Within DFT (r2SCAN), the V_Si–Ar complex in titanium disilicide (TiSi2) [Fddd, no. 70] (5 Ti and 9 Si around the argon atom) is found to have a smallest ħω of the three localized Ar modes in a rigid host lattice of 23 meV, a second-lowest of the three local vibrational mode energies of Ar (host atoms fixed) of 27 meV and a highest Ar vibrational frequency ħω in the rigid-lattice approximation of 27 meV.
Within r2SCAN+rVV10, the reaction SiH4 → SiH3* + H* (dissociative adsorption) on clean (110) surface of Ta (1.23 nm² simulation cell) (remark: not checked against measurements) is found to have a reaction energy ΔE, separated reactants → product, at the most favorable site found of -3.33 eV.
a freestanding (-111)-oriented monoclinic Hf0.5Zr0.5O2 (P21/c) thin film with a thickness of 6 cation layers (Hf and Zr in alternate planes, with 2 H2O taken up on each face, doped with 1 Sr for Hf and 1 O vacancy per 44 Å² cell, dopants in the second cation layer at the face with the higher vacuum level before doping) was studied in r2SCAN+rVV10 (remark: not checked against measurements; sensitive to the arrangement of H), where its mean Δ bond vector, doped vs undoped, cation layer 1 from the face with the higher undoped vacuum level equals 0.22 Å, its mean Δ bond vector, doped vs undoped, cation layer 2 from the face with the higher undoped vacuum level equals 0.53 Å, its mean Δ bond vector, doped vs undoped, cation layer 3 from the face with the higher undoped vacuum level equals 0.10 Å, its mean Δ bond vector, doped vs undoped, cation layer 4 from the face with the higher undoped vacuum level equals 0.03 Å, its mean Δ bond vector, doped vs undoped, cation layer 5 from the face with the higher undoped vacuum level equals 0.01 Å and its mean Δ bond vector, doped vs undoped, cation layer 6 from the face with the higher undoped vacuum level equals 0.01 Å.
Within HISS, Ga_Si near the Si3N4/GaN polar-face interfaces (5.0 Å into the amorphous Si3N4 from interface 2, the N face, (000-1), of GaN against Si3N4, at a site bonded to 4 N) (remark: one site in one model; involves a charge at which the stack's own anions bond to each other; the same calculation in HSE06 missed its lab check) is found to have an ε(+1/0) − E_VBM, GaN of 2.22 eV.
Within r2SCAN+rVV10, N adatom on clean NiO(100) (coverage of 0.73 × 10¹⁴ cm⁻²) (remark: not checked against measurements; no Hubbard U; a bond of the surface opens) is found to have an adsorption energy, negative when adsorption is favourable of -2.48 eV and a binding energy relative to ½ N2 (negative = more stable than ½ N2) of 2.31 eV.
substitutional Co on the Al site at the Al3Sc(111)/Ti(0001) coincidence interface (Al-site substitution 3.6 Å from the interfacial plane, one impurity atom per 0.87 nm², supercell of 1:4 surface unit cells, 0° in-plane rotation, -1.6% and -1.6% strain applied to Ti) was studied in DFT (r2SCAN) (remark: not checked against measurements; an idealized interface, with no sites tried inside the Ti), where its solute segregation energy, referenced to a substitutional site in bulk Al3Sc (negative values favour segregation) equals 0.15 eV.
Within DFT (r2SCAN), an O atom (bonded to 2 Ga and 1 Zn; to 2 Ga and 2 Zn without the defect; 2.12 Å from the defect) at interstitial H (charge -1; as a hydroxyl; nearest metals Ga at 2.5 Å, Zn at 2.6 Å, Ga at 2.7 Å, Zn at 2.7 Å and Zn at 2.7 Å) in amorphous Ga-Zn mixed oxide with a molar Ga-to-Zn ratio of 1:2 (remark: not checked against measurements; a learned potential made the glass; metals trap two of the electrons, and in HSE06 such forms are almost never as stable as charge +1; without the cell's charged background, about 0.2 eV higher per unit of positive charge; with the core hole its sign may differ) is found to have an initial-state O 1s core-level shift (CLS) from the mean O binding energy in the defect-free film of 0.70 eV and an initial-state contribution to the O 1s binding energy shift, referenced to the same atom with no defect present of -0.53 eV.
Within DFT (r2SCAN), Ge on Ga's site next to interstitial N in wurtzite GaN [P63mc] (charge +1, C1 but nearly Cs symmetry, local vibrational mode: the highest of 4, mainly a stretch of N-N) is found to have a harmonic vibrational frequency of 1272 1/cm, a ν̃_harm (¹⁴N → ¹⁵N at the defect's N) of 1251 1/cm and a harmonic wavenumber ν̃ with one nitrogen-14 atom 1.34 Å from the defect's nitrogen replaced by nitrogen-15 of 1251 1/cm.
The band of the umbrella of CH3 bonded to O (3 modes per cell) at the reacting site before the step O-Hf(OMe)3* + H2S → O-Hf(OMe)2(SH)* + MeOH (earlier: Hf(OMe)4 monomer binds at O-H and loses OMe as MeOH) on (101) surface of α-cristobalite SiO2 with 4.9 Q³ silanols/nm² (slab model with a cell area of 1.6 nm²) was studied in r2SCAN+rVV10 (remark: such values missed their lab check in r2SCAN+rVV10), where its harmonic freq. (intensity-weighted avg.) equals 1469 1/cm and its ω_harm (D in place of H) equals 1097 1/cm.
Within DFT (r2SCAN), Sb substituting for Si at the coincidence interface of Si-terminated CoSi2(111) with Ta-terminated WC-type TaN(0001) (most stable site, one solute atom per 0.86 nm², matched at 7:12 surface cells, rotated by 10.9°, TaN strained by -2.2% and -2.2%) (remark: an idealized interface, with no sites tried inside the TaN) is found to have a closest Sb-Co separation at the solute atom of 2.42 Å, a closest Sb-Si separation at the solute atom of 2.79 Å, a Bader partial charge of the Sb impurity atom of 0.28 e and a Sb solute Voronoi volume of 15.8 Å³.
Within rev-vdW-DF2, AlCl on Al/Rh-terminated RhAl(110) in the presence of preadsorbed chlorine (5.9 × 10¹⁴ atoms/cm²) (periodic surface cell of 1.01 square nanometres) (remark: an adsorbed state may be short-lived) is found to have a d(Al_ads–Rh_surf), shortest of 2.42 Å, a shortest Al(adsorbate)–Al(surface) bond length of 2.86 Å and an adsorbate Al–Cl bond length of 2.09 Å.
A S interstitial defect in rhodium monosilicide (RhSi) [Pnma, no. 62] (most stable interstitial site, S with 1 Si + 3 Rh neighbours, Si host atoms relaxed away from ideal sites, relative to gas-phase S2) was studied in DFT (r2SCAN) (remark: not checked against measurements), where its solution energy E_sol excluding zero-point energy equals 3.02 eV and its ZPE-corrected solution energy equals 3.08 eV.
gaseous TaF4Cl (name: chlorotetrafluorotantalum) was studied in G0W0@ωB97X-D3(BJ)//ωB97X-D3(BJ) (remark: not checked against measurements), where its binding energy of occupied level 13, counted from the highest, with levels of like energy grouped equals 25.9 eV, its binding energy of occupied level 14, counted from the highest, with levels of like energy grouped equals 36.5 eV and its binding energy of occupied level 15, counted from the highest, with levels of like energy grouped equals 37.4 eV.
A Ga atom (bonded to 5 O; 3.95 Å from the defect) at an O vacancy with one H 2.2 Å away (charge -1; as H on metal; the missing O was bonded to 2 Ga and 1 Zn; the metals nearest to the vacant site are Ga at 1.6 Å, Ga at 1.7 Å, Zn at 2.4 Å, Ga at 3.0 Å and Ga at 3.1 Å) in amorphous Ga-Zn mixed oxide with a molar Ga-to-Zn ratio of 5:1 was studied in DFT (r2SCAN) (remark: not checked against measurements; a learned potential made the glass; metals trap two of the electrons; without the cell's charged background, about 0.2 eV higher per unit of positive charge; with the core hole its sign may differ), where its initial-state Ga 1s core-level shift (CLS) from the mean Ga binding energy in the defect-free film equals -0.40 eV and its initial-state contribution to the Ga 1s binding energy shift, referenced to the same atom with no defect present equals 0.01 eV.
the reaction 2 Cu(s) + N2O(g) → Cu2O(s) + N2(g) was studied in r2SCAN+rVV10//rev-vdW-DF2 (remark: not checked against measurements), where its reaction energy from total electronic energies equals -1.89 eV, its ΔG at 200 °C with each gas at 1 bar equals -1.95 eV, its ΔG at 300 °C with each gas at 1 bar equals -1.95 eV and its ΔG at 400 °C with each gas at 1 bar equals -1.96 eV.
Within DFT (r2SCAN), polar orthorhombic (Pca21) Hf0.5Zr0.5O2 with Mg on 3.12% of the cation sites and W on 3.12% of the cation sites (stress-free, one quasi-random Hf15Zr15MgWO64 cell, uniform polarization reversal with the polar and spacer layers swapping roles) (remark: not checked against measurements) is found to have an energy of the switched state referenced to the as-built state, dopants staying on the same sites of -1.0 meV per formula unit and a spontaneous polarization Ps (half the switched charge along c) of 50.4 μC/cm².
A Hg-for-Si substitution in zinc-blende Si0.5Ge0.5 (an ordered alloy, charge +1, spin 3/2, about Td symmetry, nucleus: Si with 4 Ge at 2.40 Å, 6.8 Å from the atom with the most spin, mean of 12 alike, the lower in isotropic coupling's size of 2 such) was studied in PBEsol on HSE06 geometries (remark: the ground state is unsure; probably depends on the cell's size; sensitive to the k-mesh), where its site spin magnetisation (Voronoi-cell integration) equals 0.005 electrons.
Within hybrid DFT (HSE06), interstitial O near the interface of amorphous HfO2 on amorphous In3GaZn2O8 (4.3 Å into the amorphous In3GaZn2O8 from interface 2, bonded to 1 In + 2 O at charge +2, bonded to 3 In + 1 Zn at charge -2) (remark: one site in one model; a metastable level; the glass itself may hold the carrier; includes a wider rearrangement of the stack; not converged with the cell's size; this method missed its lab check; includes rebonding) is found to have a ΔQ (0/-1) of 19.2 amu^½ Å.
An In atom (bonded to 5 O; 2.73 Å from the defect) at an O vacancy with one H 2.7 Å away (charge -1; as H on metal; the missing O was bonded to 1 In and 3 Zn; the metals nearest to the vacant site are In at 1.4 Å, Zn at 2.2 Å, Zn at 2.4 Å, Zn at 3.0 Å and In at 3.2 Å) in amorphous InGaZnO4 (a-InGaZnO4) was studied in HSE06 on r2SCAN geometries (remark: such values missed their lab check, which had only other elements; a learned potential made the glass; metals trap two of the electrons, and in HSE06 such forms are almost never as stable as charge +1; includes a lasting rearrangement of the glass), where its quadrupole coupling constant C_Q of ¹¹⁵In equals 286 MHz.
a supported Ru_5 cluster on bare m-WO3(001) (minimum-energy configuration found, non-reacted with the surface) was studied in DFT-PBEsol (remark: the same calculation in r2SCAN+rVV10 missed its lab check), where its binding energy per atom relative to isolated adatoms (positive = bound) equals 1.18 eV, its energy required to detach a single atom from the cluster onto the bare surface as an isolated adatom equals 1.63 eV, its E_form per atom (vs. bulk metal) equals 2.20 eV, its Eb = (E_slab + n E_atom − E_cluster/slab)/n equals 5.57 eV and its energy cost of dividing into two surface-bound clusters with 3 and 2 atoms equals 3.12 eV.
Within rev-vdW-DF2, CH2OH(ads) on CH2CHCHCH2-precovered Mo(110) with a CH2CHCHCH2 areal density of 1.8 × 10^14 cm⁻² (periodic surface cell of 1.12 square nanometres) (remark: the layer has a lower arrangement that the search missed) is found to have a d(C_ads–Mo_surf), shortest of 2.25 Å, a d(H_ads–Mo_surf), shortest of 2.17 Å, a d(O_ads–Mo_surf), shortest of 2.31 Å, a r_max(C–H), adsorbate-internal bonds of 1.13 Å, an adsorbate C–O bond length of 1.50 Å and an adsorbate O–H bond length of 0.98 Å.
Within r2SCAN molecular dynamics, the recoil ejection of Br from the surface of hydroxylated monoclinic HfO2(001), with 7.6 bridging OH per nm², then modified (OH replaced by Br: 0.9 per nm²) (Br knocked outward at 0° to the surface normal, no atom higher, 1 Br-Hf bond to the substrate, 1.06 nm² supercell at 0 K) (remark: not checked against measurements; it probably comes clear as an ion, and the cost of making it neutral is counted; from the kinematics of one elastic head-on hit from behind, so not a sputtering threshold) is found to have a He ion energy required to give the threshold recoil in a head-on elastic collision of 31.3 eV, a Ne ion energy required to give the threshold recoil in a head-on elastic collision of 8.82 eV, an Ar ion energy required to give the threshold recoil in a head-on elastic collision of 6.39 eV, a Kr ion energy required to give the threshold recoil in a head-on elastic collision of 5.68 eV, a Xe ion energy required to give the threshold recoil in a head-on elastic collision of 6.04 eV and a threshold electron energy for knock-on ejection of 176 keV.
the aqueous cleavage of the Si-Si bond of SiH2-Si on an edge of a ten-atom cage cut from silicon and capped with H, as on a (100) face (a cluster model of silicon) by OH⁻ with N(CH3)4⁺ (3 further explicit waters, etchant at 1 mol/L, its parts already together, associative path) was studied in LC-ωPBE-D3(BJ)/SMD//B3LYP-D4 (remark: this method missed its lab check; no saddle was found, so a constrained structure stands in for it), where its free energy of the Si–Si cleavage transition state TS2 at 25 °C relative to the reactants at infinite separation equals 56.7 kJ mol⁻¹.
C on N's site next to Si on N's site in β-Si3N4 [P63/m] (charge +1, spin 1/2, on the N site with 3 Si at a mean 1.73 Å and the N site with 3 Si at a mean 1.73 Å, about C1 symmetry, nucleus: Si with 3 N at 1.73 to 1.76 Å and 1 C at 1.86 Å, 2.88 Å from the atom with the most spin) was studied in hybrid DFT (HSE06) (remark: this charge is never the stable one; the isotropic part lacks core polarization), where its smallest-magnitude principal value of the ²⁹Si hyperfine tensor equals -21.9 MHz, its ²⁹Si A-tensor principal component of second-largest magnitude equals -22.6 MHz and its silicon-29 hyperfine interaction along the principal axis of strongest coupling equals -26.8 MHz.
Si-site B near the boundary between SiO2 and polar-face 4H-SiC (1.5 Å into the 4H-SiC from interface 2, the C face, (000-1), of 4H-SiC against SiO2, at a site bonded to 4 C, Fermi level at the VBM of 4H-SiC, against α-rhombohedral B and Si) was studied in hybrid DFT (HSE06) (remark: one site in one model; not checked against measurements), where its E_f (q = +1) equals 1.65 eV, its E_f (q = 0) equals 2.36 eV and its E_f (q = -1) equals 3.33 eV.
Within RPBE, a 3-atom Mn cluster on bare NiAl(110) (unreacted with the surface) (remark: the same calculation in r2SCAN+rVV10 missed its lab check) is found to have an energy of the heaped or upright form relative to the flat-lying form of 0.96 eV.
a shorted capacitor of wurtzite Ga0.67Sc0.33N (0001) between Al-ended NiAl(001) electrodes (8 cation planes thick, ordered alloy with zigzag chains of the rarer cation, CsCl-type NiAl strained to fit the film, abrupt single-domain model) was studied in LDA on r2SCAN+rVV10 geometries (remark: the same calculation in HSE06 missed its lab check), where its conduction-band offset from the electrode Fermi level (P away from the interface) equals 0.68 eV, its Φn (P pointing toward the interface) equals 1.61 eV, its depth of the valence-band maximum below the electrode Fermi level (P away from the interface) equals 2.42 eV and its hole barrier height for polarization directed toward the interface equals 1.49 eV.
Within hybrid DFT (HSE06), Ag on Si's site in 4H-SiC [P63mc] (4H polytype, charge +1, spin 1, on the hexagonal site of Si, about C1 symmetry, nucleus: C with 3 Si at 1.85 to 1.86 Å and 1 Ag at 2.15 Å, with the most spin, mean of 2 alike) is found to have an isotropic ¹³C hyperfine coupling constant of 22.3 MHz, an anisotropic ¹³C HFC A_aniso (A∥ = A_iso + 2A_aniso) of 20.5 MHz, a site spin magnetisation (Voronoi-cell integration) of 0.448 electrons, a s-orbital spin population in the atom's PAW sphere of 0.015 electrons and an integrated p spin density inside the atomic PAW sphere of 0.239 electrons.
Within DFT-PBEsol, FE o-phase HfO2 (Pca2_1) containing clusters of adjacent substitutional Y atoms (12.5% of cations) and compensating O vacancies (3.12% of O sites) (zero stress, Hf28Y4O62 supercell, homogeneous switching via Pbcm with O atoms crossing the cation planes) (remark: the same calculation in r2SCAN+rVV10 missed its lab check; real films switch at far lower fields) is found to have an intrinsic coercive field for forward switching, from the steepest slope of the energy path of 22.8 MV/cm and an Ec (intrinsic, max. path slope, backward) of 34.0 MV/cm.
tetragonal (P42/nmc) ZrO2 doped with Mg on 3.12% of the cation sites, with compensating vacancies on 1.56% and uncompensated vacancies on 1.56% of the O sites (no applied stress, one SQS realization with cell contents Zr31MgO62) was studied in DFT-PBEsol (remark: the same calculation in r2SCAN+rVV10 missed its lab check), where its average clamped static dielectric constant equals 48.0, its smallest principal component of the clamped static dielectric tensor equals 21.1, its middle eigenvalue of the static dielectric tensor at fixed strain equals 61.3 and its largest principal static dielectric constant at fixed strain equals 61.5.
A Be-for-In substitution paired with P on the In site in zinc-blende indium monophosphide (charge +1, Cs symmetry, local vibrational mode: the 2nd highest of 14 found about its light atoms) was studied in DFT (r2SCAN) (remark: further local modes may be missing; the cell may be too small), where its harmonic vibrational frequency equals 461 1/cm and its harmonic wavenumber for a supercell of 64 lattice sites with single-k-point sampling equals 471 1/cm.
A Hf-for-Ga substitution paired with a Zn-for-Ga substitution in beta-gallium sesquioxide [C2/m, no. 12] (most favourable atomic arrangement for each defect charge) was studied in DD-r2SCAN (remark: the supercell may bias an open shell's anisotropy; not checked against measurements), where its lowest eigenvalue of the elastic dipole tensor in charge state +1, with the Fermi level at the VBM (positive for lattice expansion) equals 12.3 eV, its intermediate principal value of the elastic dipole tensor (positive = expansive) for charge state +1, Fermi level at the VBM equals 15.2 eV and its largest principal value of the elastic dipole tensor in charge state +1 with the Fermi level at the VBM (positive for lattice expansion) equals 15.7 eV.